Calculated properties

K2Ti2O5 [C2/m], gap: HSE06, wavelength: 589, thickness: 500 by r2SCAN meta-GGA → calculated Kane parameter E_p for the transition across the lowest direct bandgap 0.36 eV
Si3F10 [P21] by r2SCAN meta-GGA → calculated Kane parameter E_p for the transition across the lowest direct bandgap 0.06 eV
InS [P63mc] by r2SCAN+rVV10 → calculated Kane parameter E_p for the transition across the lowest direct bandgap 2.60 eV
Ga2SnSe3 [P63mc] by r2SCAN+rVV10 → calculated Kane parameter E_p for the transition across the lowest direct bandgap 2.44 eV
Tl3MoF6 [P21/c], gap: HSE06, wavelength: 215, thickness: 500 by r2SCAN+U → calculated Kane parameter E_p for the transition across the lowest direct bandgap 0.07 eV
KTaSeS [P63mc] by r2SCAN+rVV10 → calculated Kane parameter E_p for the transition across the lowest direct bandgap 3.77 eV
GaSe [Pnnm] by r2SCAN meta-GGA → calculated Kane parameter E_p for the transition across the lowest direct bandgap 1.60 eV
c-BN by r2SCAN meta-GGA → calculated Kane parameter E_p for the transition across the lowest direct bandgap 17.09 eV
MgNb2O4 [Pnnm], gap: G0W0, wavelength: 1550, thickness: 500 by r2SCAN meta-GGA → calculated Kane parameter E_p for the transition across the lowest direct bandgap 0.00 eV
Ag2TaNbO6 [R3] by r2SCAN meta-GGA → calculated Kane parameter E_p for the transition across the lowest direct bandgap 0.27 eV
KLaP2S6 [P21/c] by r2SCAN+rVV10 → calculated Kane parameter E_p for the transition across the lowest direct bandgap 0.08 eV
Ba6Y17InO32 [Pm] by r2SCAN+rVV10 → calculated Kane parameter E_p for the transition across the lowest direct bandgap 0.00 eV